| Formula | Symmetry | Functional | Result |
|---|---|---|---|
| PaB₁₂ | Fm3̄m | r2SCAN | magnetic moment per atom 0.00 μB per atom |
| K2ThF6 | P-62m | HSE06 | calculated E_g (direct) 9.05 eV |
| LuB₂C | Pbam | r²SCAN+rVV10 | current spin polarization (I_maj − I_min)/(I_maj + I_min) 0.0 %; rms group velocity of electrons at the Fermi energy 6.00 10⁵ m/s; minimum directional plasma frequency 3.51 eV; ρλ product 18.3 10⁻¹⁶ Ω m²; resistivity–mean free path product along the most favorable axis 13.0 10⁻¹⁶ Ω m²; resistivity times electron mean free path along the axis where the product is largest 27.6 10⁻¹⁶ Ω m² |
| SnPH₂I | Immm | optB86b-vdW | ΔE_f -0.12 eV/atom |
| SrPtSi₃ | I4mm | r2SCAN | magnetic moment per atom 0.00 μB per atom |
| AgBi2Se3Cl | P21/m | r2SCAN | ε_inf 13.24 |
| FeSeS | P2₁/c | r2SCAN | volume 14.9 A^3/atom |
| PtSnS | R3 | vdW-DF3-opt2 | magnetic moment per atom 0.00 μB per atom |
| BiSbAsF₉ | C2 | r²SCAN, an upper bound | potential well depth ΔE of the polar state 61.4 meV per atom; polarisation reversal barrier 61.4 meV per atom |
| PtGeS | P2₁3 | HSE06 | calculated band gap 1.55 eV |
| ordered Mg₀.₁₂₅Zn₀.₈₇₅ | P6̄m2 | PBEsol | volume 14.7 A^3/atom |
| DyGa2 | P6/mmm | r²SCAN, quasi-harmonic to first order | α_V/3 at 300 K (r2SCAN) 12.7 ×10⁻⁶ K⁻¹; linear thermal expansivity α averaged from 300 K to 1000 K using the r2SCAN meta-GGA 13.1 ×10⁻⁶ K⁻¹; r2SCAN-calculated mean Grüneisen constant at 300 K 1.57; (∂P/∂T)_V at 300 K (r2SCAN) 3.05 MPa/K |